CH3CHCHC(CH3)O adsorbed on Al/Sc-terminated Al3Sc(111)
functional: detailed balance with unit sticking on RPBE//rev-vdW-DF2
remark: the same calculation in rev-vdW-DF2 missed its lab check on binding energies
log10 of the thermal desorption rate constant k_des in s⁻¹ at 200 °C: 11.1
log10 of the thermal desorption rate constant k_des in s⁻¹ at 300 °C: 12.4
log10 of the thermal desorption rate constant k_des in s⁻¹ at 400 °C: 13.4

dissociative electron attachment to gas-phase Fe(OH)2 forming OH⁻ and Fe(OH)
functional: B2GP-PLYP-D3(BJ)//ωB97X-D3(BJ)
remark: not checked against measurements; a ground state's spin is unsure
0 K thermochemical threshold energy: 2.82 eV

pristine AlN(10-10), N atom (bonded to 2 C, and to Al of the surface) of intact adsorbed pyridine, surface coverage 1.08 nm⁻²
functional: PBEsol ΔSCF on r2SCAN+rVV10 geometries
remark: its lab check passed, but had no case like this; less sure, as electrons probably drifted into a level that the hole pulls down
nitrogen 1s ionisation energy referred to the adsorbate-free surface's vacuum level after calibration against a single measured line: 405.45 eV
nitrogen 1s core-electron binding energy shift (ΔCEBE) from the same level in the substrate: 4.10 eV

clean W(110), reaction Hf(NMe2)4 → Hf(NMe2)3* + NMe2* (Hf(NMe2)4 = tetrakis(dimethylamido)hafnium) at a full inhibitor layer of 1-hexyne (bound by BuCCH → C6H9* + ½ H2; 5.4 per nm²), supercell area 1.48 nm², p_gas = 10 Pa
functional: transition-state theory on r2SCAN+rVV10
remark: not checked against measurements; from a constrained structure, not a true saddle; with estimated vibrations
log10 of the pre-exponential factor for the reaction from the adsorbed state in s⁻¹ at 250 °C: 8.2
base-10 logarithm of the unimolecular rate constant from the adsorbed state in s⁻¹ at 250 °C: -51.9

CH4* → CH3* + H* on Ru(0001)
functional: harmonic transition-state theory on optB88-vdW//rev-vdW-DF2
remark: the same calculation in rev-vdW-DF2 missed its lab check on barriers
log10 of the forward rate coefficient in s⁻¹ at 200 °C: 4.6
log10 of the forward rate coefficient in s⁻¹ at 300 °C: 5.7
log10 of the forward rate coefficient in s⁻¹ at 400 °C: 6.5
log10(k_rev/s⁻¹) at 300 °C, per site at unit coverages: 5.0
log10 γ at 300 °C, γ = reaction probability per gas-surface collision: -5.3

2H-MoSe2 (P63/mmc) with a substitutional Re_Mo density of 3.2×10²⁰ cm⁻³ (2% of the Mo sublattice), neutral dopants periodically arranged in the layered bulk, cell fixed to the undoped r2SCAN+rVV10 one, spin-orbit interaction omitted
functional: LAK on r2SCAN+rVV10 geometries
remark: the same calculation in HSE06 missed its lab check
computed doping-induced band gap change between the host-like band edges: -0.010 eV

GeSi3 (P-4m2), Pt-on-Si substitution, ordered alloy, Wyckoff position 1c with 4 Si neighbors at an average distance of 2.36 Å, chemical potentials of the pure elements
functional: r2SCAN with HSE06 band edges
remark: not checked against measurements
energy of defect formation with the Fermi level at the gap centre: 0.28 eV
lowest-formation-energy charge state at midgap: 0.00 e

stack of Al-doped HfO2/SiO2 on Si(001), interface 2, the first interface of SiO2 with HfO2
functional: HSE06
remark: one small model of the interface; this method missed its lab check
VBM of a-SiO2 referenced to the VBM of a-HfO2: -0.26 eV
conduction band step going from amorphous SiO2 up to amorphous HfO2: -1.66 eV